DFT results

Within DFT-r2SCAN, a Zn atom (bonded to 4 O; 2.76 Å from the defect) at interstitial H (charge -1; as H on metal; nearest metals In at 1.9 Å, In at 2.2 Å, Ga at 2.6 Å, Ga at 2.6 Å and Zn at 2.8 Å) in a-InGaZnO4 (remark: not checked against measurements; a learned potential made the glass; usually not the lowest form at this charge; without the cell's charged background, about 0.2 eV higher per unit of positive charge; with the core hole its sign may differ) is found to have an initial-state zinc 1s core-electron binding energy minus its mean value in the film without defects of 0.05 eV and an initial-state contribution to the Zn 1s binding energy shift, referenced to the same atom with no defect present of 0.00 eV.
Within DFT-r2SCAN, a Zn atom (bonded to 4 O; 2.92 Å from the defect) at an O vacancy (charge +2; the missing O was bonded to 2 In and 2 Zn; nearest metals Zn at 2.4 Å, In at 2.4 Å, In at 2.4 Å, Zn at 2.9 Å and Zn at 3.4 Å) in amorphous In-Ga-Zn-O (In:Ga:Zn = 1:1:4) (remark: not checked against measurements; a learned potential made the glass; without the cell's charged background, about 0.2 eV higher per unit of positive charge; with the core hole its sign may differ) is found to have an initial-state zinc 1s core-electron binding energy minus its mean value in the film without defects of 0.09 eV and an initial-state contribution to the Zn 1s binding energy shift, referenced to the same atom with no defect present of 0.03 eV.
Within DFT-r2SCAN, a Zn atom (bonded to 4 O; 3.80 Å from the defect) at an O vacancy (charge +2; the missing O was bonded to 1 In and 3 Zn; nearest metals In at 2.1 Å, Zn at 2.3 Å, Zn at 2.5 Å, Zn at 2.8 Å and Ga at 3.4 Å) in amorphous In-Ga-Zn-O (In:Ga:Zn = 1:1:2) (remark: not checked against measurements; a learned potential made the glass; without the cell's charged background, about 0.2 eV higher per unit of positive charge; with the core hole its sign may differ) is found to have an initial-state zinc 1s core-electron binding energy minus its mean value in the film without defects of 0.00 eV and an initial-state contribution to the Zn 1s binding energy shift, referenced to the same atom with no defect present of 0.06 eV.